Computed values

BiRhSe (P213), I on Se's site
functional: r²SCAN with HSE06 band edges
remark: further charges may be stable
transition level above valence band (+1/0): 0.68 eV
transition level below conduction band (+1/0): 0.02 eV

Sr4Hf3SnO12 (P-1), Li on Sr's site, site 2i at 0.01 0.52 0.25
functional: HSE06
transition level above valence band (+1/-1): 0.80 eV
transition level below conduction band (+1/-1): 5.13 eV

AgCuGeHgS4 (I-4), Cu-site vacancy (VCu)
functional: r²SCAN with HSE06 band edges
transition level above valence band (0/-1): 0.04 eV
transition level below conduction band (0/-1): 0.99 eV

antiperovskite Ca3SnO (Pm-3m), Er on Ca's site
functional: r²SCAN with HSE06 band edges
remark: 4f levels left out
transition level above valence band (+1/0): 0.37 eV
transition level below conduction band (+1/0): 0.00 eV

LiNbO3-type MgTiO3 (R3c), Co on Mg's site
functional: HSE06
transition level above valence band (0/-1): 4.67 eV
transition level below conduction band (0/-1): 0.44 eV

orthorhombic antimony trisulfide, Al-for-Sb substitution (AlSb), site 4c at 0.35 0.25 0.96
functional: r²SCAN+rVV10 with HSE06 band edges
remark: further charges may be stable
transition level above valence band (0/-2): 1.53 eV
transition level below conduction band (0/-2): 0.30 eV

AlInTe3 (Cc), Te-site vacancy (VTe), site 4a at 0.39 0.43 0.65
functional: HSE06
remark: further charges may be stable
transition level above valence band (+2/0): 0.03 eV
transition level below conduction band (+2/0): 1.57 eV
transition level above valence band (0/-1): 1.49 eV
transition level below conduction band (0/-1): 0.12 eV
transition level above valence band (-1/-2): 1.59 eV
transition level below conduction band (-1/-2): 0.01 eV

delafossite CuO2Y (R-3m), Mg-for-Cu substitution (MgCu)
functional: r²SCAN with HSE06 band edges
transition level above valence band (+1/0): 2.56 eV
transition level below conduction band (+1/0): 1.35 eV
transition level above valence band (0/-1): 2.79 eV
transition level below conduction band (0/-1): 1.12 eV
transition level above valence band (-1/-2): 3.60 eV
transition level below conduction band (-1/-2): 0.32 eV

SSeZn2 (P3m1), F-for-S substitution (FS)
functional: r²SCAN with HSE06 band edges
transition level above valence band (+1/-1): 1.99 eV
transition level below conduction band (+1/-1): 0.67 eV

cubic copper nitride, Cu-site vacancy (VCu)
functional: HSE06
transition level above valence band (0/-1): 0.07 eV
transition level below conduction band (0/-1): 0.80 eV

alpha-germanium nitride, Si-for-N substitution (SiN), site 6c at 0.0 0.68 0.04
functional: r²SCAN with HSE06 band edges
remark: further charges may be stable
transition level above valence band (+1/0): 2.08 eV
transition level below conduction band (+1/0): 1.72 eV
transition level above valence band (0/-1): 2.24 eV
transition level below conduction band (0/-1): 1.56 eV

8H-silicon carbide, Al-for-C substitution (AlC), site 2b at 1/3 2/3 0.22
functional: HSE06
remark: further charges may be stable
transition level above valence band (+3/+2): 0.59 eV
transition level below conduction band (+3/+2): 2.07 eV
transition level above valence band (+2/+1): 0.92 eV
transition level below conduction band (+2/+1): 1.73 eV
transition level above valence band (+1/0): 1.11 eV
transition level below conduction band (+1/0): 1.54 eV

corundum-type indium oxide, C-for-O substitution (CO)
functional: HSE06
remark: further charges may be stable
transition level above valence band (+1/-1): 2.67 eV
transition level below conduction band (+1/-1): 0.07 eV

CaGa2P2 (P63/mmc), C-for-P substitution (CP)
functional: HSE06
transition level above valence band (0/-1): 0.01 eV
transition level below conduction band (0/-1): 0.75 eV

As4MgSn2Zn (I-4), Al-for-Mg substitution (AlMg)
functional: r²SCAN+rVV10 with HSE06 band edges
transition level above valence band (+1/0): 0.97 eV
transition level below conduction band (+1/0): 0.01 eV

Mg4N12P6S (I-43m), H interstitial (H_i)
functional: HSE06
transition level above valence band (+1/-1): 3.96 eV
transition level below conduction band (+1/-1): 2.39 eV